## interstitial C at the coincidence interface of NiAl(110) with Ru(0001), most stable site, one solute atom per 0.93 nm², matched at 8:15 surface cells, rotated by 30°, Ru strained by -0.2% and -2.2%
DFT-r2SCAN results
remark: an idealized interface, with no sites tried inside the Ru
distance from the C solute to the nearest Ni atom: 1.89 Å
distance from the C solute to the nearest Ru atom: 1.93 Å
distance from the C solute to the nearest Al atom: 2.34 Å
Bader charge of the C solute: -1.14 e
Voronoi cell volume of the C solute: 8.0 Å^3